{"formula": "Sr2RhCuO6", "case": "thin film exposing the (100) face, about 10 Å thick, with nitrogen in place of the outermost oxygen", "xc": "r2SCAN", "magnetic moment [μ_B/atom]": 0.3}